Computed values

HSE06 gives the complex formed by substitutional N on the O site and an O vacancy defect (N_O–Vac_O) in rutile SnO₂ (space group No. 136) (charge +2, spin 1/2, about C2v symmetry, nucleus: Sn with 5 O at 2.03 to 2.06 Å and 1 N at 2.25 Å, 2.25 Å from the atom with the most spin) (remark: the isotropic part lacks core polarization) an isotropic component of the tin-119 hyperfine tensor of 149 MHz and an axial component b of the tin-119 hyperfine tensor (A∥ = A_iso + 2b) of 6.22 MHz.

HSE06 predicts that substitutional Sn on the Zr site (Sn_Zr) in monoclinic ZrO₂ (charge +1, spin 1/2, about C1 symmetry, nucleus: Sn with 7 O at 2.03 to 2.41 Å, part of the defect, 2.17 Å from the atom with the most spin) (remark: the isotropic part lacks core polarization) has an isotropic component of the tin-119 hyperfine tensor of 135 MHz and an axial component b of the tin-119 hyperfine tensor (A∥ = A_iso + 2b) of 5.42 MHz.

HSE06 gives Sn on Si's site next to interstitial N in diamond cubic Si (space group Fd-3m) (charge 0, spin 1/2, about Cs symmetry, nucleus: Sn with 4 Si at 2.55 to 2.64 Å, part of the defect, 3.22 Å from the atom with the most spin) (remark: sensitive to the k-mesh; the isotropic part lacks core polarization) an isotropic component of the tin-119 hyperfine tensor of -619 MHz and an axial component b of the tin-119 hyperfine tensor (A∥ = A_iso + 2b) of 28.8 MHz.

r2SCAN on HSE06 geometries gives the complex formed by substitutional F on the O site and substitutional Sn on the Si site (F_O–Sn_Si) in low quartz (SiO₂) (charge 0, spin 1/2, about C1 symmetry, nucleus: Sn with 3 O at 1.93 to 1.97 Å, part of the defect and with the most spin) (remark: the isotropic part lacks core polarization) an isotropic component of the tin-119 hyperfine tensor of -16339 MHz and an axial component b of the tin-119 hyperfine tensor (A∥ = A_iso + 2b) of -287 MHz.

DD-PBE0 on HSE06 geometries predicts that the complex formed by substitutional N on the O site and substitutional Sn on the Ga site (N_O–Sn_Ga) in monoclinic InGaZnO₄ (space group No. 10) (Ga and Zn ordered in rows, charge +1, spin 1/2, on the O site with 2 Ga and 2 Zn at a mean 2.03 Å, about C1 symmetry, nucleus: Sn with 4 O at 1.96 to 2.14 Å and 1 N at 2.03 Å, part of the defect, 2.03 Å from the atom with the most spin) (remark: the isotropic part lacks core polarization) has an isotropic component of the tin-119 hyperfine tensor of 394 MHz and an axial component b of the tin-119 hyperfine tensor (A∥ = A_iso + 2b) of 10.7 MHz.